DFT results

α-cristobalite SiO2(101) with 4.9 single silanols per nm², band of the Si-O stretch of OH bonded to Si (mixed with the bend of OH bonded to Si; motion of the slab's own bonds; the higher in wavenumber of 2 such; one mode per cell) at the reacting site after the step O-SiMe3* + MoO2Cl2 → O-MoO2Cl* + SiMe3Cl (earlier: SiMe3(NMe2) binds at O-H and loses NMe2 as HNMe2), 1.6 nm² cell by rev-vdW-DF2 (remark: the product may have lower forms) → average bond length for the stretching mode 1.628 Å
amorphous HfO2 with 6.7 OH/nm², band of the Hf-O stretch of OH bonded to Hf (2 modes per cell), A_cell = 1.2 nm² by PBEsol (remark: one small patch, and a learned potential made the glass) → average bond length for the stretching mode 2.017 Å
(0001) face of beta-Si3N4 carrying 6.0 NH2 sites and 6.0 NH sites per nm², band of the antisymmetric C-H stretch of CH3 bonded to C (2 modes per cell) at the reacting site after the step N-H* + Si(nPr)(OMe)3 → N-Si(nPr)(OMe)2* + MeOH, A_cell = 1.5 nm² by PBEsol (remark: the product may have lower forms) → average bond length for the stretching mode 1.105 Å
amorphous InGaZnO4 with 6.9 OH per nm², band of the O-H stretch of OH bonded to Ga and In (one mode per cell) at the reacting site after the step O-H* + O-AlCl2* → (O)2AlCl* + HCl (earlier: AlCl3 monomer binds at O-H and loses Cl as HCl), 1.2 nm² cell by r2SCAN+rVV10 (remark: one small patch, and a learned potential made the glass; other bonds also changed, which the equation doesn't show; the product may have lower forms) → average bond length for the stretching mode 0.962 Å, longitudinal interatomic force constant (Cartesian IFC) of the bond 49.7 eV/Å²